Computed values

Na3Li2I3Br2 (space group I4/mmm) by r2SCAN+rVV10 => average partial charge on sodium by Bader partitioning 0.87 e, average partial charge on lithium by Bader partitioning 0.90 e, average partial charge on iodine by Bader partitioning -0.86 e, average partial charge on bromine by Bader partitioning -0.91 e
Tb2HfS5 (space group Pnma) by DFT-r2SCAN => average partial charge on terbium by Bader partitioning 1.96 e, average partial charge on hafnium by Bader partitioning 2.25 e, average partial charge on sulfur by Bader partitioning -1.23 e
YFe11Si (space group C2/m) by DFT-r2SCAN => average partial charge on yttrium by Bader partitioning 1.68 e, average partial charge on iron by Bader partitioning -0.10 e, average partial charge on silicon by Bader partitioning -0.57 e
Co2As (space group P-62m) by DFT-r2SCAN => average partial charge on cobalt by Bader partitioning 0.21 e, average partial charge on arsenic by Bader partitioning -0.41 e
ScRhPdZn (space group F-43m) by DFT-r2SCAN => average partial charge on scandium by Bader partitioning 1.60 e, average partial charge on rhodium by Bader partitioning -0.98 e, average partial charge on palladium by Bader partitioning -0.85 e, average partial charge on zinc by Bader partitioning 0.23 e
stannite copper zinc silicon selenide by DFT-r2SCAN => average partial charge on copper by Bader partitioning 0.41 e, average partial charge on zinc by Bader partitioning 0.83 e, average partial charge on silicon by Bader partitioning 2.07 e, average partial charge on selenium by Bader partitioning -0.93 e
CsCrPuO6 (space group Imma) by r2SCAN+U => average partial charge on cesium by Bader partitioning 0.91 e, average partial charge on chromium by Bader partitioning 2.11 e, average partial charge on plutonium by Bader partitioning 2.78 e, average partial charge on oxygen by Bader partitioning -0.97 e
ThIrIn5 (space group P4/mmm) by DFT-r2SCAN => average partial charge on thorium by Bader partitioning 1.44 e, average partial charge on iridium by Bader partitioning -1.37 e, average partial charge on indium by Bader partitioning -0.01 e
AgPdS4 (space group P2/c) by DFT-r2SCAN => average partial charge on silver by Bader partitioning 0.52 e, average partial charge on palladium by Bader partitioning 0.42 e, average partial charge on sulfur by Bader partitioning -0.23 e
CaScPt2 (space group P4/mmm) by DFT-r2SCAN => average partial charge on calcium by Bader partitioning 1.36 e, average partial charge on scandium by Bader partitioning 1.68 e, average partial charge on platinum by Bader partitioning -1.52 e
Zn5Te4Se (space group P3m1) by r2SCAN+rVV10 => average partial charge on zinc by Bader partitioning 0.64 e, average partial charge on tellurium by Bader partitioning -0.60 e, average partial charge on selenium by Bader partitioning -0.84 e
TlInGeSe3 (space group P21/m) by r2SCAN+rVV10 => average partial charge on thallium by Bader partitioning 0.59 e, average partial charge on indium by Bader partitioning 1.24 e, average partial charge on germanium by Bader partitioning 0.58 e, average partial charge on selenium by Bader partitioning -0.80 e